Relaxed structures from a DFT study of the aqueous cleavage of the Si-Si bond of Si(NH2)3-SiH3 (a cluster model of silicon-rich nitride) by OH⁻; 3 further explicit waters

They can include metastable forms and fragments. Learned potentials proposed many of the starting structures.

The reactants' complex (16 H, 3 N, 4 O and 2 Si atoms, charge -1, singlet), relaxed in B3LYP-D4 in a continuum of water:
25
pbc="F F F"
N 1.101 0.679 0.498
Si 0.008 -0.105 1.584
N 0.962 -0.438 2.981
N -0.67 -1.414 0.659
Si -1.834 1.168 2.308
O 0.59 -0.454 -3.172
O 2.311 -1.269 -1.325
O 0.476 1.975 -2.279
O -1.753 -0.749 -1.947
H 0.738 1.078 -0.374
H 1.748 1.346 0.918
H 1.871 -0.887 2.872
H 0.509 -0.762 3.833
H -0.005 -2.087 0.272
H -1.436 -1.929 1.095
H -2.695 1.568 1.159
H -2.702 0.431 3.271
H -1.385 2.417 2.985
H 0.718 -0.572 -4.124
H 1.702 -1.012 -2.084
H 2.027 -0.663 -0.605
H 0.515 1.041 -2.693
H -0.457 2.227 -2.323
H -1.433 -0.927 -1.032
H -0.905 -0.664 -2.478

The products' complex (16 H, 3 N, 4 O and 2 Si atoms, charge -1, singlet), relaxed in B3LYP-D4 in a continuum of water:
25
pbc="F F F"
N 1.671 -0.243 0.594
Si 0.381 -1.312 0.154
N 1.105 -2.318 -1.062
N 0.012 -2.064 1.703
Si 0.841 2.896 -1.21
O -0.995 -0.724 -0.425
O -1.018 0.063 3.259
O -2.398 0.942 0.963
O -1.317 -0.255 -2.963
H 2.213 0.203 -0.142
H 1.544 0.399 1.374
H 0.49 -2.896 -1.633
H 1.948 -2.841 -0.831
H 0.79 -2.533 2.169
H -1.55 0.488 2.549
H 2.052 2.938 -0.355
H 0.738 4.171 -1.966
H -0.364 2.734 -0.364
H 0.943 1.77 -2.168
H -1.837 0.296 0.403
H -0.609 -0.711 2.783
H -0.782 -2.706 1.696
H -2.122 1.825 0.674
H -0.579 0.312 -3.229
H -1.16 -0.433 -1.975

An intermediate (16 H, 3 N, 4 O and 2 Si atoms, charge -1, singlet), relaxed in B3LYP-D4 in a continuum of water:
25
pbc="F F F"
N -2.199 -1.032 1.376
Si -0.88 -0.306 0.485
N -0.426 -0.829 -1.165
N 0.111 0.972 1.244
Si 0.742 -2.036 1.384
O -1.963 0.931 -0.257
O -0.583 2.712 -1.814
O 1.912 2.084 -0.565
O 2.092 -0.241 -2.087
H -2.109 -1.926 1.85
H -3.167 -0.843 1.122
H -1.052 -0.495 -1.901
H -0.349 -1.841 -1.267
H -0.381 1.846 1.445
H 0.636 0.709 2.076
H 2.203 -1.787 1.099
H 0.563 -3.441 0.861
H 0.754 -2.262 2.877
H 1.311 1.666 0.121
H -2.42 1.473 0.4
H 0.329 2.601 -1.469
H 1.172 -0.458 -1.724
H 2.135 1.322 -1.146
H -1.11 2.074 -1.266
H 2.68 -0.894 -1.678

An intermediate (16 H, 3 N, 4 O and 2 Si atoms, charge -1, singlet), relaxed in B3LYP-D4 in a continuum of water:
25
pbc="F F F"
N 1.74 1.796 0.107
Si 0.663 0.578 -0.499
N 0.048 0.692 -2.115
N 1.575 -0.863 -0.485
Si -3.254 -1.241 0.104
O 0.026 0.429 3.24
O -0.637 0.721 0.507
O 2.715 1.04 2.636
O -1.123 -1.805 -2.842
H -0.285 0.521 2.314
H 1.319 2.703 0.315
H -0.739 -0.928 -2.586
H 0.739 0.756 -2.864
H 1.233 -1.698 -0.956
H 0.99 0.598 3.164
H -3.16 -2.331 -0.973
H -4.635 -0.733 -0.305
H -3.723 -2.167 1.225
H 2.16 -1.102 0.312
H -1.444 0.122 0.354
H -1.793 -1.976 -2.156
H -0.677 1.392 -2.279
H 2.417 1.295 1.718
H 2.586 1.955 -0.443
H 3.257 0.247 2.51
